DFT results

* YbVO3 (Pnma): PBEsol spin polarization ratio near the Fermi energy 55.72 %
* Ba2Ir3O9 (#197), point defect Rb_Ba, 1-in-4 replacement: LDA N(E) within ~0.4 eV of E_F 0.551 states/eV per atom
* Al2GeSiO7 (#9), neutral point defect V_O (site 4 of 7), periodic cell with 44 atoms: DD-r²SCANH calculated largest gap near E_F 7.144 eV, calculated E_LUMO − E_HOMO 7.144 eV
* scheelite-type barium tungstate, neutral point defect V_W, periodic cell with 24 atoms: LDA calculated largest gap near E_F 1.774 eV, calculated E_LUMO − E_HOMO 1.774 eV
* MgTiCu4 (#123), neutral point defect Ti_Cu (9-fold site), relative to the pure elements, supercell of 24 atoms: MS1 (remark: doubtful: it includes the strain energy of another functional's geometry) formation energy E_f 0.82 eV
* PtCu5Zn6 (#71), (001)-oriented surface, 11.5 Å slab: SG4 (remark: doubtful: it includes the strain energy of another functional's geometry) surface formation energy 1.61 J m⁻²
* Li5NBr2 (Immm), (010) surface, 14.9 Å film: HISS (remark: doubtful: it includes the strain energy of another functional's geometry) surface formation energy 0.40 J m⁻²
* BaCa3Pd (#221), neutral point defect V_Ca, periodic cell with 35 atoms: HSE06 N(E) within ~0.4 eV of E_F 0.743 states/eV per atom
* Pd13Te3 (Fd-3m), In substituting for Pd (next to 10 Pd and 4 Te), 1 in 26: r2SCAN cell parameter a 12.87 Å, ⟨d⟩ from the doped site to its 14 NNs 2.994 Å, relative variation of the volume per atom 2.017 %
* BaPb3, thin (0001)-oriented layer, with a thickness of about 14 Å: LDA N(E) within ~0.2 eV of E_F 0.461 states/eV per atom
* Cs2CaMnF6 (#225), neutral point defect V_Cs, periodic cell with 30 atoms: DD-PBE0 (remark: doubtful: the run may have ended in a false, metastable or unconverged electronic or spin state) calculated largest gap near E_F 5.865 eV, calculated E_LUMO − E_HOMO 0.000 eV
* Ta3In2Se6 (C2): HSE06 N(E) within ~0.4 eV of E_F 0.247 states/eV per atom